[transition-state theory on RPBE//r2SCAN+rVV10] amorphous AlOF (a-AlOF), ligand transfer F* + TiCl4 → Cl* + TiFCl3, which hands Cl to a top Al atom (originally bonded to 4 F and 2 O), cell area 1.39 nm² (remark: r2SCAN+rVV10 missed its lab check on barriers; a higher saddle may lie on the way; a lower path may exist; one site of one small amorphous model; the barrier may be largely the molecule's release from another site; the products lie above the transition state; the starting site has a lower form): log10 r (r in s⁻¹ per free site) from the gas phase at 1 Torr, 250 °C = -19.7, log10 r (r in s⁻¹ per free site) from the gas phase at 1 Torr, 350 °C = -16.5
[optB88-vdW//rev-vdW-DF2] atomic F on C-precovered Mo(110) (11.6 C/nm²), A = 1.12 nm² (remark: the same calculation in rev-vdW-DF2 missed its lab check on clean surfaces; the surface itself rearranges; the layer rearranges into a lower form than its reference; the search may have missed a lower arrangement of the layer; may include a further rebuilding of the surface): surface binding energy of the adsorbate, E_b (negative if bound) = -5.55 eV, shift in adsorption energy vs. the clean surface (positive if weaker) = -0.37 eV
[LDA] wurtzite Al0.75Sc0.25N with Y on 16.7% of the cation sites, stress-free, one quasi-random Al28Sc12Y8N48 cell, uniform polarization reversal through the layered hexagonal structure: spontaneous polarisation along c, taken as half the switched charge = 98.1 μC/cm2
[transition-state theory on optB88-vdW//r2SCAN+rVV10] TiN (100), bare, reaction MoCl5 → MoCl4* + Cl* at a full inhibitor layer of thiophene (bound by thiophene → C4H3S* + ½ H2; 3.9 per nm²), 1.78 nm² slab cell, gas phase at 10 Pa (remark: not checked against measurements; no saddle was found; the products lie above the transition state; with estimated vibrations): log10 of the forward turnover frequency in s⁻¹ at 400 °C, neglecting the reverse reaction = 4.1
[ωB97M-V//ωB97X-D3(BJ)] the gas-phase dissociation TiCpBr2⁺ → TiBr2⁺ + Cp (remark: not checked against measurements): 0 K dissociation energy = 4.17 eV
[scalar-relativistic r2SCAN] an isolated pair of neutral H and Sn atoms, lowest electronic state found: highest occupied one-electron energy level at an internuclear separation of 0.6 Å = -5.42 eV, highest occupied one-electron energy level at an internuclear separation of 0.7 Å = -5.30 eV, highest occupied one-electron energy level at an internuclear separation of 0.8 Å = -5.16 eV, highest occupied one-electron energy level at an internuclear separation of 0.9 Å = -4.69 eV, highest occupied one-electron energy level at an internuclear separation of 1 Å = -4.56 eV, highest occupied one-electron energy level at an internuclear separation of 1.1 Å = -4.47 eV
[rev-vdW-DF2] dissociation of adsorbed CFO into adsorbed CO and F on W(110) (remark: this method missed its lab check): activation energy (E_a) relative to the adsorbed reactant state = 0.28 eV
[RPBE on r2SCAN geometries] Si(111), with one CH3 on each top Si atom, recoil ejection of H from the surface, kick along the outward normal to the H atom, which has 1 H-C bond to the surface and is outermost, 1.15 nm² cell at 0 K (remark: the same calculation in r2SCAN missed its lab check on differences between elements' cohesive energies): unrelaxed removal energy of neutral H (all atoms fixed) = 4.52 eV
[r2SCAN] amorphous indium-gallium oxide (3:1 In:Ga), O atom (bonded to 2 In and 2 Ga; to 2 In and 1 Ga without the defect; 2.46 Å from the defect) at an O vacancy holding one H (charge -1; as H on metal; the missing O was bonded to 1 In and 2 Ga; nearest metals Ga at 1.7 Å, Ga at 1.9 Å, In at 2.0 Å, In at 3.2 Å and Ga at 3.2 Å) (remark: such values missed their lab check; a learned potential made the glass; it may ionize in a larger cell; metals trap two of the electrons, and in HSE06 such forms are almost never as stable as charge +1): electric quadrupole coupling constant C_Q of the O-17 nucleus = -2.83 MHz, quadrupole asymmetry parameter η = 0.45
[RPBE on rescaled r2SCAN geometries] ZrC (zirconium carbide) (space group #225): ΔH_f = -0.9 eV/atom [experimental value: formation enthalpy = -196.65 kJ/mol (298 K)]
[LC-ωPBE-D3(BJ)/SMD//B3LYP-D4 with no outer waters and a literature proton hydration energy] the aqueous equilibrium [TiCl(OH)3(H2O)2] ⇌ [TiCl(OH)4]⁻ + H2O + H⁺ (remark: the same calculation in ωB97M-V/SMD missed its lab check; the method's mean absolute error on like measurements is 4.1 log units): pKa value at 25 °C = 3.8
[r2SCAN] diamond-cubic Ge (space group #227), interstitial lithium atom, charge state +1: nearest-neighbor Li–Ge distance (4 Ge atoms) = 2.54 Å, k_stretch(Li–Ge) for the 4 nearest Ge atoms = 2.2 eV/Å², lithium–germanium separation for the 5th to 10th closest neighbouring germanium atoms = 2.87 Å, Li–Ge stretching force constant for the 5th to 10th nearest Ge atoms = 0.8 eV/Å²
[r2SCAN] a-In–Ga–Zn–O with cation ratio In:Ga:Zn = 2:1:1, O atom (bonded to 2 In and 1 Ga; 2.65 Å from the defect) at interstitial H (charge -1; as H on metal; nearest metals Zn at 1.6 Å, In at 2.1 Å, Ga at 2.7 Å, Zn at 2.8 Å and In at 3.2 Å) (remark: not checked against measurements; a learned potential made the glass; usually not the lowest form at this charge; without the cell's charged background, about 0.2 eV higher per unit of positive charge; with the core hole its sign may differ): initial-state O 1s core-level shift (CLS) from the mean O binding energy in the defect-free film = -0.40 eV, initial-state ΔBE(O 1s) vs. the same atom without the defect = 0.02 eV
[r2SCAN + spin-orbit coupling + Boltzmann transport with a constant mean free path] Mg2Ir5SiB2 (space group #127), relaxed using the r2SCAN functional (remark: the same calculation in r2SCAN missed its lab check; the mean Hall coefficient's sign depends on the scattering that is assumed; so anisotropic that a polycrystal's value can lie far from the mean): normal Hall coefficient at 295 K (low field along a, negative for n-type conduction) = 4.35 ×10⁻¹⁰ m³/C, normal Hall coefficient at 295 K in a weak magnetic field parallel to c (negative for n-type conduction) = -5.26 ×10⁻¹⁰ m³/C, directionally averaged low-field Hall coefficient R_0 at T = 295 K = 1.15 ×10⁻¹⁰ m³/C
[ωB97M-V//r2SCAN+rVV10] a-TiO2 with an OH site density of 4.1 sites/nm², reaction MoO2(acac)2 → MoO2(acac)* + acac* (MoO2(acac)2 = bis(acetylacetonato)dioxomolybdenum), supercell area of 1.46 nm² (remark: r2SCAN+rVV10 missed its lab check on barriers; a higher saddle may lie on the way; an unconfirmed saddle; one patch of a glass that a learned potential made): transition-state level, with the zero of energy at the separated reactants = -0.95 eV
[binary-encounter-Bethe (BEB) theory on Hartree-Fock orbitals with an ωB97M-V threshold] gaseous GeH3F, name: fluorogermane: peak electron-impact total ionization cross section (TICS) = 5.14 Å²
[r2SCAN ΔSCF on r2SCAN+rVV10 geometries] HfO2 (amorphous, 6.7 surface OH per nm²), F atom (bonded to Si, and to Hf of the surface) of intact adsorbed SiF4, adsorbate coverage of 0.84 per nm² (remark: not checked against measurements; one small patch, and a learned potential made the glass): F 1s XPS chemical shift referenced to the F atom bonded to Si in the free SiF4 molecule = -4.36 eV, F 1s BE shift, initial-state part (reference: F bonded to Si in gas-phase SiF4) = -2.11 eV, F 1s final-state shift (screening part only) vs. Si-bonded F in SiF4(g) = -2.25 eV
[r2SCAN-D4/SMD//B3LYP-D4 with no outer waters] [Si(OH)4](aq) + C7H6O3(aq) = [Si(C7H5O3)(OH)3](aq) + H2O, ligand, in any protonation state: salicylate (remark: not checked against measurements, and ωB97M-V/SMD's mean absolute error on binding constants is 8.1 log units): common logarithm of the reaction equilibrium constant at 25 °C = -3.2
[r2SCAN-D4//ωB97X-D3(BJ)] gas-phase electron-impact dissociative ionization SnCl4(PH3) + e⁻ → Cl⁺ + SnCl3(PH3) + 2e⁻ (remark: not checked against measurements): thermodynamic threshold (T = 0 K) = 16.39 eV
[rev-vdW-DF2] Cu(110) with subsurface interstitial O, most stable subsurface site at depths of 2.15 to 4.3 Å, 1.8 O per nm²: largest shift in a host atom's position = 0.24 Å, elastic strain energy stored in the host lattice = 0.78 eV
[rev-vdW-DF2] CH2C(C)CHO(ads) on Ru(10-15): closest C(ads)–Ru(surf) contact = 2.01 Å, closest O(ads)–Ru(surf) contact = 2.12 Å, r_max(C–C), adsorbate-internal bonds = 1.47 Å, C–H bond distance in the adsorbate = 1.10 Å, C–O bond distance in the adsorbate = 1.31 Å
[transition-state theory on r2SCAN-D4//PBE0-D3(BJ)] gas-phase reaction AlMe2Cl + HF → AlMeFCl + CH4 (remark: not checked against measurements; the reactants first form a complex; the barrier from the reactants' complex may be much higher): log10(k_obs/s⁻¹) under pseudo-first-order conditions, 100 Pa co-reactant, 200 °C = 6.7, log10(k_obs/s⁻¹) under pseudo-first-order conditions, 100 Pa co-reactant, 300 °C = 6.0, log10(k_obs/s⁻¹) under pseudo-first-order conditions, 100 Pa co-reactant, 400 °C = 5.6
[PBEsol on r2SCAN+rVV10 geometries] perovskite SrTiO3 with 1 Ti replaced by In and 1 O by F in a supercell of 8 formula units, most stable configuration found, fully relaxed, P1 symmetry, pseudocubic a ≤ b ≤ c (remark: this method missed its lab check): a-axis high-frequency permittivity ε_∞ = 5.62, high-frequency dielectric constant along b = 5.66, high-frequency dielectric constant along c = 5.37
[r2SCAN+rVV10] a-SiO2 with an OH site density of 4.1 sites/nm², MoO2Cl2 adsorbed on a full inhibitor layer of aniline (bound by aniline + OH* → C6H6N* + H2O; 3.4 per nm²), less one molecule per cell,, supercell area of 1.45 nm² (remark: not checked against measurements; one patch of a glass that a learned potential made; the slab has a lower form): energy change on adsorption of the intact molecule (negative if bound) = -0.75 eV